formula  space group  case  theory  density of states within about 0.4 eV of the Fermi level [states/eV per atom]
LaRh₄Si₄Y  Cmmm  -  r2SCAN+SOC  0.447
B₂La₄N₅  C2/m  neutral vacancy on the La sublattice (10-fold site), periodic cell with 33 atoms  optB88-vdW  0.137
Ge₃Ta₄V  C2/c  neutral Ge antisite on the Ta site, periodic cell with 32 atoms  DFT-HSE06  0.387
Ag₂Pd₃Y₃  P6₃/mcm  neutral Y antisite on the Pd site, periodic cell with 32 atoms  DFT-r2SCAN  0.593
Ag₂MgSn  P4/mmm  substitutional Pb on the Sn site, 1/8 substitution  TM  0.300
AgCa₂Ga₃Pt₄  P4̄m2  neutral vacancy on the Pt sublattice (site 1 of 3), periodic cell with 30 atoms  DFT-HSE06  0.319
LaNNiSi  P4/nmm  substitutional O on the N site, 1/8 substitution  DFT-PBEsol  0.455
CaIrPtSi₂  Cmme  substitutional Ru on the Ir site, 1/6 substitution  DFT (LDA)  0.384
TiSiGe  Fdd2  -  DFT-r2SCAN  0.349
Ga₂SrYZn₂  C2/m  -  r2SCAN+SOC  0.345
Ca₂Pt₃Si₄Zn  C222  substitutional Sb on the Si site (site 1 of 3), 1/12 substitution  r2SCAN+D3(BJ)-ATM  0.359
Al₄Ru₅Ta  P1̄  neutral Al antisite on the Ru site (next to 6 Al, 6 Ru and 2 Ta), periodic cell with 30 atoms  DFT-r2SCAN  0.383
Ag₂BaCaZn₂  C2/m  -  DFT-HSE06  0.544
NbRh₆Zr  P6₃/mmc  neutral vacancy on the Zr sublattice, periodic cell with 48 atoms  TM  0.906
CuRh₃Y₂  R3̄m  substitutional Au on the Cu site, 1/4 substitution  DFT-HSE06  0.565
BaGePd₃  Imma  substitutional As on the Ge site, 1/6 substitution  DFT-HSE06  0.334